Calculations on the reaction O-SnMe(NMe2)2* + H2O → O-SnMe(NMe2)(OH)* + HNMe2 (co-reactant's ligand exchange; following O-H* + SnMe(NMe2)3 → O-SnMe(NMe2)2* + HNMe2; the grafted Sn is bonded to two O of the surface) on amorphous InGaZnO4 with 6.9 OH/nm² (1.16 nm² supercell) with rev-vdW-DF2//r2SCAN+rVV10 (remark: not checked against measurements; one patch of a glass that a learned potential made) yield an E_ads before reaction (negative = bound) of -0.86 eV, a ΔE_rxn from the separated reactants to the separated products of -0.31 eV, an E_rxn at the most stable site found (separated products vs. separated reactants) of -0.35 eV, a reaction energy from separated reactants to adsorbed products, before desorption of -0.81 eV and an energy cost of desorbing the gaseous product from the surface of 0.50 eV.
Calculations on WCl5 adsorbed on a full inhibitor layer of acetic acid (bound by AcOH + OH* → C2H3O2* + H2O; 3.4 per nm²) on amorphous SiO2 with 4.1 OH per nm² (1.45 nm² cell) with rev-vdW-DF2//r2SCAN+rVV10 (remark: not checked against measurements; one patch of a glass that a learned potential made; the slab has a lower form) yield a molecular ΔE_ads (negative for binding) of -1.08 eV.